Calculated properties

ωB97M-V/SMD//B3LYP-D4 run on second transition state in the aqueous cleavage of the Si-H bond of SiF3-H by water, 3 further explicit waters, in pure water, associative path; at this point: H transfer finished: Wiberg bond index of the Si–H bond to the leaving group = 0.83, IAO charge on the central Si atom = 1.78 e, IAO partial charge of the leaving hydrogen atom = -0.25 e
r2SCAN run on hydrogen interstitial defect in amorphous In-Ga-Zn oxide of metal composition In:Ga:Zn = 3:1:1, q = -1, H–Ga = 1.76 Å, H–In = 1.88 Å, nearest O at 2.47 Å from H (remark: a learned potential made the glass; this method's wavenumbers just missed their lab check) finished: highest harmonic wavenumber of H = 1478 cm-1, QTAIM charge of H = -0.45 e
HSE06 on r2SCAN geometries run on InGaZnO4 (amorphous), O atom (bonded to 1 In and 2 Zn; to 1 In and 3 Zn without the defect; 1.77 Å from the defect) at an O vacancy holding two H (charge +2; as one H on metal and a hydroxyl; the missing O was bonded to 3 In and 1 Ga; nearest metals In at 2.1 Å, In at 2.2 Å, Ga at 2.3 Å, In at 2.4 Å and Ga at 3.4 Å) (remark: such values missed their lab check; a learned potential made the glass) finished: ¹⁷O quadrupolar coupling constant C_Q = 4.07 MHz
r2SCAN-D4//ωB97X-D3(BJ) run on gas-phase dissociative ionization e⁻ + CH2C≡CH → C2H + CH2⁺ + 2 e⁻, parent molecule: propargyl radical (remark: not checked against measurements) finished: thermochemical threshold E_th(0 K) = 16.87 eV
HSE06 ΔSCF on r2SCAN+rVV10 geometries run on hydroxylated wurtzite ZnO(0001) (5.6 bridging OH/nm²), Cl atom (in Cl3Zr; bonded to Zr, and to Zn of the surface; one of 2 alike) of the adsorbed product of the step O-H* + ZrCl4 → O-ZrCl3* + HCl, adsorbate coverage of 0.92 per nm² (remark: not checked against measurements; the slab has an unscreened polarization field; the product may have lower forms) finished: Cl 2p3/2 BE shift (reference: Cl attached to Zr in ZrCl4 vapor) = -4.16 eV
PBEsol on HSE06 geometries run on ordered Hf0.5Zr0.5O2 (Pc), gallium atom occupying a hafnium lattice site, polar orthorhombic phase, Hf and Zr in alternate (001) planes, charge -2, spin 1/2, about C1 symmetry, nucleus: O with 1 Ga at 1.96 Å, 1 Hf at 2.07 Å and 1 Zr at 2.09 Å, 1.96 Å from the atom with the most spin (remark: this charge is never the stable one) finished: isotropic part of the ¹⁷O hyperfine tensor = -80.3 MHz, ¹⁷O anisotropic HFCC A_aniso (A∥ = A_iso + 2A_aniso) = -8.79 MHz, integrated spin magnetization in the atom's Voronoi volume = 0.065 electrons
ωB97M-V without VV10//ωB97X-D3(BJ) run on gaseous ZrCp(NMe2), name: (cyclopentadienyl)(dimethylamido)zirconium (remark: not checked against measurements) finished: isotropic static electronic polarizability = 23.3 Å^3
r2SCAN-D4//ωB97X-D3(BJ) run on gas-phase dissociative electron attachment e⁻ + SiCpH3 → SiH3⁻ + Cp (remark: not checked against measurements) finished: thermochemical threshold E_th(0 K) = 1.44 eV
rev-vdW-DF2//r2SCAN+rVV10 run on GaF3(01-12) surface at its five-coordinated site, reaction Ga(HCOO)2* + F* → Ga vacancy + GaF(HCOO)2(g) at a top Ga atom (originally bonded to 5 F), in-plane supercell area: 2.01 nm2 (remark: not checked against measurements; a state may be metastable) finished: E_des(etch product) = 4.45 eV
rev-vdW-DF2 run on conversion of adsorbed Ti(NH3)I4 to adsorbed Ti(NH2)(HI)I3 on the N/Ti-terminated TiN(100) surface (remark: further bonds break past the saddle) finished: breaking N-H bond distance at the TS = 1.53 Å, I-H bond length in the transition state (forming bond) = 1.80 Å, magnitude of the imaginary frequency at the transition state in the rigid-slab approximation = 418 cm-1, net Bader charge of the adsorbate at the transition state = -0.68 e, zero-point energy correction to the forward activation energy = -0.19 eV
PBEsol on HSE06 geometries run on diamond cubic Si (Fd-3m), pair made of nitrogen at a substitutional site and gold at a substitutional site, charge +1, spin 1/2, about C1 symmetry, nucleus: Si with 3 Si at 2.33 to 2.36 Å and 1 Au at 2.42 Å, with the most spin finished: integrated spin magnetization in the atom's Voronoi volume = 0.149 electrons
r2SCAN run on amorphous In-Ga oxide (In:Ga = 1:2), Ga atom (bonded to 5 O at 1.88 to 2.11 Å), defect-free, quenched sample 2 (remark: such values missed their lab check; a learned potential made the glass) finished: ⁷¹Ga quadrupolar coupling constant C_Q = 20.6 MHz, asymmetry parameter η of the electric field gradient tensor = 0.64
ωB97M-V//ωB97X-D3(BJ) run on electron-induced dipolar dissociation of gaseous AlHF2 into F⁻ and AlHF⁺ (remark: not checked against measurements) finished: thermochemical threshold E_th(0 K) = 11.08 eV
rev-vdW-DF2 run on the reaction CH3C(CH2)N* → CH3C(CH)N* + H* on Co/Si-terminated CoSi(100) (remark: this method missed its lab check) finished: reaction barrier measured from the adsorbed reactant = 0.61 eV
r2SCAN + Boltzmann transport with electron-phonon scattering run on full-Heusler LiPd2Ge (remark: this method missed its lab check on Hall coefficients for a constant mean free path; the lattice has imaginary phonons at 295 K in one or more functionals) finished: initial slope dρ_H/dB of the ordinary Hall resistivity at 295 K (negative if electron-like) = 0.725 ×10⁻¹⁰ m³/C, lattice-scattering-limited Hall mobility at 295 K = 4.9 cm²/(V s)
r2SCAN+rVV10 run on one hafnium atom on an unsupported 1H-phase MoS2 monolayer with one sulfur vacancy on the upper side, initial adsorption site, atom arriving from below (remark: this method missed its lab check) finished: height relative to the layer mid-plane (negative below) = -2.77 Å